{"compound": "(211) cubic Au surface", "space_group": "Im3̄m, #229", "system": "Au termination above Au", "observed": "Au (Fm-3m): work function 5.1 eV (photoelectric)", "method": "r²SCAN", "work function [eV]": 5.0}
{"compound": "Cr₀.₀₆₂Mo₀.₉₃₈Te₂", "space_group": "P6₃/mmc, #194", "system": "statistically disordered mixed crystal", "method": "r2SCAN+rVV10", "volume [Å³ per atom]": 26}